Simulation summary

1. wurtzite ZnO, Rh at the Zn position, energetically preferred configuration in each charge state: DFT-r2SCAN (remark: not checked against measurements) relaxation volume (charge +1, Fermi level at the valence band top) 8.6 Å³, relaxation volume (charge +1, Fermi level at the conduction band bottom) 10.2 Å³, slope of the formation energy with tensile biaxial strain in the (001) plane (charge +1, Fermi level at the valence band top) -175 meV/%, slope of the formation energy with tensile strain under uniaxial stress along [100] (charge +1, Fermi level at the valence band top) -46 meV/%
2. single titanium atom on the (100) face of platinum: r2SCAN+rVV10 (remark: the adatom is metastable, as it's lower once it enters or rearranges the surface) distance to the nearest Pt atom (at its lowest site) 2.41 Å, height above the clean surface's outermost atom (at its lowest site) 1.47 Å, Bader charge (at its lowest site) 1.53 e, magnitude of its Hirshfeld spin moment (at its lowest site) 0.00 μB
3. zinc-blende BN, defect pair of Si at the B position and C at the B position, charge +1, spin 1/2, about Cs symmetry, nucleus: B with 4 N at 1.54 to 1.57 Å, 2.32 Å from the atom with the most spin, mean of 2 alike: DD-PBE0 on HSE06 geometries (remark: this charge is never the stable one) isotropic ¹¹B hyperfine coupling a 20.0 MHz, axial ¹¹B hyperfine coupling b (A∥ = a + 2b) 1.54 MHz, quadrupole coupling eQVzz/h of ¹¹B 0.42 MHz, net spin on the atom (in its Voronoi cell) 0.021 electrons
4. F⁻ attack on a Si(OSiH3)F2-OSiH3 cluster representing SiO2 with Si–O bond rupture in aqueous medium, 2 extra explicit H2O, [etchant] = 1 M, associative pathway: PBE0-D3(BJ)/SMD//B3LYP-D4 (remark: this method missed its lab check; the change with temperature is unreliable) log10 of the Eyring rate per bond in s⁻¹ (80 °C, 1 mol/L of etchant) 3.3
5. reaction Zr(CH3)(Cp)* → Zr(CH3)* + (Cp)* on Al-terminated D023-ZrAl3(110): rev-vdW-DF2 (remark: this method missed its lab check) activation barrier from the adsorbed reactant 2.40 eV
6. non-crystalline In2O3, O atom (bonded to 4 In at 2.15 to 2.33 Å), no defects, quench #5: r2SCAN with semicore states (remark: such values missed their lab check; a learned potential made the glass) quadrupole coupling C_Q of ¹⁷O -2.00 MHz
7. freestanding Hf0.5Zr0.5O2 membrane with (011) faces and 8 cation layers, derived from the polar oIII polymorph (Pca2_1), c as polar axis, alternating Hf and Zr planes, positive face gaining 1 O²⁻ and negative face losing 1 O²⁻ per cell of 37 Å²: HSE06 on r2SCAN+rVV10 geometries (remark: not checked against measurements; the bare film is only metastable; it may have no barrier to the lower form; only metastable) change in ionisation energy from the bare film (from the bulk band edge, mean of both faces) 0.21 eV
8. rocksalt MgO/ZnO (001) superlattice, alternating 3 and 1 cation layers, stress-free, space group P4/mmm: DD-PBE0 on r2SCAN+rVV10 geometries (remark: not checked against measurements) calculated band gap 5.59 eV
9. MoO2(acac)2 on Mo(110) with 4.6 O/nm² preadsorbed, 1.75 nm² cell, acac: acetylacetonate: RPBE//rev-vdW-DF2 (remark: the same calculation in rev-vdW-DF2 missed its lab check on clean surfaces) adsorption energy (negative if bound) -2.01 eV
10. an As dangling bond (backed by one As, one Ga and one In) near the interface of Al2O3 on As-terminated In0.5Ga0.5As(001), 1.4 Å into the In0.5Ga0.5As from interface 2, the lower As-terminated (001) face of In0.5Ga0.5As against Al2O3, total charge 0, reaction: As-H → H in one of that atom's back bonds: r2SCAN + transition-state theory with a kT/h prefactor (remark: one path at one site in one model; the bonds that change differ from those named; the reactants have a lower arrangement; not checked against measurements) log10 of the zero-point-corrected forward rate per second (at 125 °C) 6.9, log10 of the zero-point-corrected forward rate per second (at 400 °C) 9.6
11. bare rutile SnO2(110), ordered monolayer of the carboxylic acid C7H5F9O2 (R-COOH → RCOO* + H*, R = 1H,1H,2H,2H-perfluorohexyl, H* on a surface anion), 3.11 molecules per nm², 2 per cell: optB88-vdW on rev-vdW-DF2 geometries (remark: not checked against measurements; sensitive to the slab's thickness) reaction energy per molecule (from the uncoated surface and the gas, negative if favourable) -3.07 eV
12. diamond cubic Si in Fd-3m, defect pair of Sn on a lattice site and Au on a lattice site, charge 0, spin 1/2, about Cs symmetry, nucleus: Sn with 3 Si at 2.54 to 2.55 Å and 1 Au at 2.67 Å, part of the defect, 3.83 Å from the atom with the most spin: PBEsol on HSE06 geometries net spin on the atom (in its Voronoi cell) 0.011 electrons
13. zinc-blende CdTe in F-43m, Re at the Cd position, M_tot = 1 μ_B at q = +2, M_tot = 0 μ_B at q = +1: HISS (remark: such values missed their lab check) emission width at 0 K (electron capture at charge +2) 0.13 eV
14. trisilylamine adsorbed on bare β-Si3N4(0001), molecular adsorption, coverage 0.67 nm⁻²: rev-vdW-DF2//r2SCAN+rVV10 (remark: not checked against measurements; the surface is metastable, as it has a lower form; at best metastable, as a reacted form is lower in r2SCAN+rVV10) adsorption energy (negative if bound) -2.41 eV
15. reaction Ru(acac)2(CO)2* + O* → Ru(acac)(CO)2* + CH3C(O)2CHC(CH3)O* on Ru(10-15), acac: acetylacetonate: harmonic transition-state theory on r2SCAN+rVV10//rev-vdW-DF2 (remark: the same calculation in rev-vdW-DF2 missed its lab check on barriers; the barrier may be far too high, as the path may not begin at the reactant's lowest pose; DFT didn't follow the whole path) log10 of the forward rate constant in s⁻¹ (200 °C, per site at unit coverages) -3.2, log10 of the forward rate constant in s⁻¹ (300 °C, per site at unit coverages) -0.3
16. amorphous In-Ga oxide (In:Ga = 3:1), O atom (bonded to 4 In; 2.39 Å from the defect) at an O vacancy with one H 3.2 Å away (charge -1; as H on metal; the missing O was bonded to 4 In; the metals nearest to the vacant site are In at 1.8 Å, In at 1.8 Å, In at 2.4 Å, In at 3.8 Å and In at 3.8 Å): HSE06 on r2SCAN geometries (remark: such values missed their lab check; a learned potential made the glass; metals trap two of the electrons, and in HSE06 such forms are almost never as stable as charge +1) quadrupole coupling C_Q of ¹⁷O -2.79 MHz
17. bare Re(0001) surface, ordered monolayer of the carboxylic acid C7H6O2 (R-COOH → RCOO* + ½ H2, R = phenyl): BEEF-vdW on rev-vdW-DF2 geometries (remark: this kind of calculation missed its lab check; at one density or more, a ring has leant over, and binds through its carbons) packing density with the lowest energy per molecule (out of 3.81, 4.36 and 5.08) 5.08 molecules/nm²
18. non-crystalline Ga2O3, O atom (bonded to 3 Ga; 3.46 Å from the defect) at an O vacancy (charge +2; the missing O was bonded to 3 Ga; nearest metals Ga at 2.3 Å, Ga at 2.3 Å, Ga at 2.5 Å, Ga at 3.1 Å and Ga at 3.1 Å): LAK on r2SCAN geometries (remark: such values missed their lab check; a learned potential made the glass) quadrupole coupling C_Q of ¹⁷O 5.87 MHz
19. single NO molecule on a suspended graphene membrane with a nanopore left by one missing six-membered ring and 6 oxygen atoms replacing the rim carbons, in its physisorption well on the way in: rev-vdW-DF2 on r2SCAN+rVV10 geometries net spin moment 1 μB
20. fluorite CeO2, interstitial Pd: DFT-HSE06 (remark: a lower state may be missing; less sure for a partly filled d or f shell; r2SCAN misplaces the host's 4f levels; the host's gap may be too narrow; this method missed its lab check) transition level above valence band (+4/+2) 1.30 eV, transition level below conduction band (+4/+2) 2.33 eV, transition level above valence band (+2/+1) 2.39 eV, transition level below conduction band (+2/+1) 1.24 eV, transition level above valence band (+1/0) 2.86 eV, transition level below conduction band (+1/0) 0.77 eV
21. wurtzite GaN in P63mc, Cd on Ga's site next to Zn on Ga's site, charge 0, spin 1, about C1 symmetry: PBEsol on HSE06 geometries net spin on all the Cd atoms 0.07 electrons, net spin on all the Ga atoms 0.02 electrons, net spin on all the N atoms 1.87 electrons, net spin on all the Zn atoms 0.05 electrons
22. bare (111) surface of Cu2O, etch step SF4(g) → F (on 1 Cu) + SF3 (on 1 O), with the surface's Cu-Cu, Cu-Cu, Cu-Cu, Cu-Cu and Cu-Cu formed, and Cu-Cu, Cu-Cu, Cu-Cu, Cu-Cu and Cu-Cu parted (SF4 breaking its S-F bond), cell area 1.24 nm²: HSE06-D3(BJ)//r2SCAN+rVV10 (remark: the reference surface relaxed to a lower form; the surface is metastable, as it has a lower form) calculated gap of the thin slab with its surface states (before the step) 2.01 eV, highest occupied level of the slab (before the step, relative to vacuum) -5.66 eV, lowest unoccupied level of the slab (before the step, relative to vacuum) -3.64 eV, calculated gap of the thin slab with its surface states (with the products adsorbed) 2.01 eV
23. subsurface H_i in NiAl(100) (Al termination), 1.5 H atoms/nm², lowest-energy site within 2.15 Å below the surface: rev-vdW-DF2 vibrational frequency of H in the fixed host (lowest of three modes) 683 cm⁻¹, vibrational frequency of H in the fixed host (middle of three modes) 713 cm⁻¹, vibrational frequency of H in the fixed host (highest of three modes) 1383 cm⁻¹
24. amorphous SiO2 surface model (OH coverage = 4.1 nm⁻²), band of the Si-O stretch of OH bonded to Si (mixed with the Si-O stretch of O bonded to Hf and Si; one mode per cell) at the reacting site before the step O-H* + (O)2HfCl2* → (O)3HfCl* + HCl (earlier: HfCl4 binds at O-H and loses Cl as HCl, then the grafted group loses Cl as HCl to another O-H), 1.5 nm² surface cell: r2SCAN+rVV10 (remark: one small patch, and a learned potential made the glass) mean length of the stretching bonds 1.602 Å, Cartesian force constant between the bond's two atoms (along the bond) 30.9 eV/Å², share of the named motion in the band 55 %
25. dissociation of adsorbed Rh(hfac)(CO)2 into adsorbed Rh(hfac)(CO) and adsorbed CO on Rh(111) carrying 10.2 preadsorbed Si atoms per nm², 1.57 nm² cell, hfac: hexafluoroacetylacetonate: harmonic transition-state theory on r2SCAN+rVV10//rev-vdW-DF2 (remark: the same calculation in rev-vdW-DF2 missed its lab check on clean surfaces' barriers; the barrier may be too high, as the path starts above the reactants' lowest state; the slab's lower magnetic state isn't used; may be too fast, as any rise to the separated fragments isn't counted) log10 of the reaction probability per collision from the gas (300 °C) 0.0
26. zinc blende GaN with Ca on 8.33% of the cation sites and Sn on 8.33% of the cation sites, stress-free, one quasi-random Ga40Ca4Sn4N48 cell: r2SCAN+rVV10 (remark: not checked against measurements) energy relative to the wurtzite phase 15.4 meV per formula unit
27. amorphous HfO2 with 6.7 F per nm², F atom (bonded to Hf of the surface) of reacted XeF2 (split into Xe (with no bond to the surface) and 2 × F (on Hf)), coverage 0.84 per nm²: r2SCAN ΔSCF on r2SCAN+rVV10 geometries (remark: its lab check passed, but had no case like this; one small patch, and a learned potential made the glass; the surface is metastable, as it has a lower form; other products may be lower) core-level F 1s binding energy (from the vacuum level of the adsorbate-free surface, calibrated to one measured line) 689.30 eV
28. [TiO(H3SiO4)2(OH)2]²⁻ in aqueous solution, distorted square pyramidal, singlet, ligand bound by 2 O, protonated at O ×6; ligand, in any protonation state: silicate: ωB97M-V/SMD//B3LYP-D4 with no outer waters intrinsic atomic orbital charge on Ti 1.41 e, mean intrinsic atomic orbital charge per H3SiO4 ligand -0.75 e, mean intrinsic atomic orbital charge per hydroxide ligand -0.54 e, intrinsic atomic orbital charge on the oxo ligand -0.83 e, intrinsic atomic orbital charge on the most positive H 0.419 e
29. Al7BN8 in Cm, Bi on Al's site, an ordered alloy, on the 4b site with 4 N neighbours at a mean 1.88 Å: DFT-HSE06 emission width at 300 K (electron capture at charge +1) 0.65 eV
30. m-phase HfO2 (P21/c) containing lanthanum at 9.38% and vanadium at 9.38% of all cations, fully relaxed, single Hf26La3V3O64 SQS: r2SCAN+rVV10 mean static permittivity (at fixed strain) 23.7, lowest principal static permittivity (at fixed strain) 18.8, middle principal static permittivity (at fixed strain) 25.1, highest principal static permittivity (at fixed strain) 27.2
31. amorphous In-Ga-Zn-O (In:Ga:Zn = 5:1:6), O atom (bonded to 1 In and 3 Zn; 2.73 Å from the defect) at an O vacancy holding two H (charge 0; as two H on metals; the missing O was bonded to 4 Zn; nearest metals Zn at 1.9 Å, Zn at 1.9 Å, Zn at 1.9 Å, Zn at 2.2 Å and Ga at 3.5 Å): LAK on r2SCAN geometries (remark: such values missed their lab check; a learned potential made the glass; the sign means little, as η is near 1) quadrupole coupling C_Q of ¹⁷O -2.42 MHz
32. tetragonal HfSiO4 in I4_1/amd, defect pair of La at the Hf position and Al at the Si position, charge -1, spin 1/2, about C1 symmetry, nucleus: O with 1 Al at 1.75 Å and 2 Hf at 2.05 to 2.80 Å, with the most spin: DFT-HSE06 principal ¹⁷O hyperfine value (smallest in size) 69.1 MHz, principal ¹⁷O hyperfine value (middle in size) 70.3 MHz, principal ¹⁷O hyperfine value (largest in size) -265 MHz, core-polarization part of the isotropic ¹⁷O hyperfine coupling 94.3 MHz